First-principles data

| Crystal | Space group | Method | Density of states effective mass for electrons [m_e] | Effective density of states at the conduction band edge at room temperature [cm⁻³] | gap to the next-higher conduction band [eV] | Effective mass of holes [m_e] | Density of states effective mass of holes [m_e] | Effective density of states at the valence band edge at room temperature [cm⁻³] |
|---|---|---|---|---|---|---|---|---|
| CsTlSiSe<sub>3</sub> | P-1 | r²SCAN+rVV10 | 1.5 | 4.6e+19 | 0.88 | 1.6 | 1.6 | 5.1e+19 |